Simulation summary

(110)-oriented MnCo2Ni surface [Pmm2, #25], 8.2 Å slab by SevenNet-0 (machine-learned potential) => surface energy per unit area 1.41 J m⁻²
(100)-oriented ordered Ge0.5Si0.5O2 surface [Pmn2_1, #31], 8.4 Å slab by DFT-PBEsol => surface energy per unit area 2.32 J m⁻²
(110)-oriented rock-salt PbSe surface, 13.2 Å slab by r2SCAN+rVV10 (remark: doubtful: it includes the strain energy of another functional's geometry) => surface energy per unit area 0.51 J m⁻²
(110)-oriented Pt2AgZn surface [P4/mmm, #123], 8.1 Å slab by DFT (LDA) (remark: doubtful: it includes the strain energy of another functional's geometry) => surface energy per unit area 1.88 J m⁻²
(100)-oriented CoNiCu2 surface [I-4m2, #119], 5.3 Å slab by EAM (force field) => surface energy per unit area 1.74 J m⁻²
(100)-oriented SiO2 surface [Pna2_1, #33], 10.2 Å slab by DFT-PBE (remark: doubtful: it includes the strain energy of another functional's geometry) => surface energy per unit area 1.99 J m⁻²; vs experimental value: SiO2 (amorphous): mean surface energy = 0.26 J/m² (296 K, total surface energy (enthalpy), heat of solution)
Si3C2Ge [I-4m2], (100) surface, 8.1 Å film by DFT-PBEsol => surface energy per unit area 1.31 J m⁻²
NbAs2 [C2/m], (100) surface, 16.3 Å film by PET-MAD-S 1.6 (machine-learned potential) => surface energy per unit area 1.50 J m⁻²
(001)-oriented B1 YN surface, 7.4 Å slab by DFT-PBEsol (remark: doubtful: it includes the strain energy of another functional's geometry) => surface energy per unit area 1.17 J m⁻²
(11-20)-oriented ordered NaLiTe0.5Se0.5 surface [R3m, #160], 11.8 Å slab by DFT-PBEsol => surface energy per unit area 0.28 J m⁻²
(001)-oriented BiSb surface [P2/c, #13], 12.8 Å slab by DFT-PBE (remark: doubtful: it includes the strain energy of another functional's geometry) => surface energy per unit area 0.28 J m⁻²
Pb5Se3Te2 [C2/m], (100) surface, 6.4 Å film by DFT-PBEsol => surface energy per unit area 0.48 J m⁻²
(010)-oriented MoP2 surface [Cmc2_1, #36], 5.6 Å slab by DFT-PBE (remark: doubtful: it includes the strain energy of another functional's geometry) => surface energy per unit area 1.29 J m⁻²
(100)-oriented t-HfO2 surface, 8.9 Å slab by DFT-PBEsol => surface energy per unit area 1.63 J m⁻²
ZnWO4 [P2/c], (010) surface, 11.6 Å film by vdW-DF-cx => surface energy per unit area 0.66 J m⁻²
GaAl3As3Bi [R3m], (11-20) surface, 10.3 Å film by LAK (remark: doubtful: it includes the strain energy of another functional's geometry) => surface energy per unit area 0.58 J m⁻²
(100)-oriented MgHfTiO5 surface [C2/m, #12], 10.0 Å slab by DFT-r2SCAN (remark: doubtful: it includes the strain energy of another functional's geometry) => surface energy per unit area 1.57 J m⁻²
(010)-oriented MoGeSi surface [Cmmm, #65], 8.1 Å slab by MACE-MPA-0 (machine-learned potential) => surface energy per unit area 1.72 J m⁻²
(11-20)-oriented BeZnSTe surface [R3m, #160], 7.8 Å slab by DFT-PBE => surface energy per unit area -0.07 J m⁻²
CuSc [Cmcm], (010) surface, 14.8 Å film by PET-OMAD-S (machine-learned potential) => surface energy per unit area 1.10 J m⁻²
(11-20)-oriented Ni4InSb surface [P-6m2, #187], 8.4 Å slab by PET-OMat-S (machine-learned potential) => surface energy per unit area 1.00 J m⁻²
(010)-oriented GeSi4C surface [Cm, #8], 5.4 Å slab by DFT-PBEsol => surface energy per unit area 1.45 J m⁻²
(11-20)-oriented CdInAlO4 surface [R3m, #160], 8.4 Å slab by DFT-PBE => surface energy per unit area 0.76 J m⁻²
ZrNiGe2 [Pmn21], (100) surface, 3.9 Å film by SevenNet-0 (machine-learned potential) => surface energy per unit area 1.07 J m⁻²
(100)-oriented Si3CGe2 surface [Imm2, #44], 7.2 Å slab by DFT-PBEsol => surface energy per unit area 1.15 J m⁻²
(11-20)-oriented InGaAlP3 surface [P3m1, #156], 5.9 Å slab by PET-MAD-S 1.6 (machine-learned potential) => surface energy per unit area 0.87 J m⁻²
(100)-oriented ordered Sn0.5Si0.5O2 surface [I-4, #82], 7.9 Å slab by PBE+D3(BJ) (remark: doubtful: it includes the strain energy of another functional's geometry) => surface energy per unit area 0.54 J m⁻²
TiRu2 [I41/amd], (001) surface, 17.6 Å film by DFT-PBE (remark: doubtful: it includes the strain energy of another functional's geometry) => surface energy per unit area 2.34 J m⁻²
(10-10)-oriented ordered Sc0.5In0.5N surface [R-3m, #166], 4.7 Å slab by r2SCAN+D3(BJ) => surface energy per unit area 2.90 J m⁻²
(100)-oriented ordered TiSi0.5Ge0.5 surface [Pmn2_1, #31], 7.3 Å slab by DFT-r2SCAN => surface energy per unit area 1.75 J m⁻²
(110)-oriented NiIr surface [P4/mmm, #123], 7.5 Å slab by SevenNet-0 (machine-learned potential) => surface energy per unit area 2.42 J m⁻²
(10-10)-oriented WZ GaAs surface, 10.5 Å slab by bond-order (force field) => surface energy per unit area 0.94 J m⁻²; vs experimental value: GaAs (F-43m): surface energy = 0.76 J/m² ((110) face, fracture surface energy)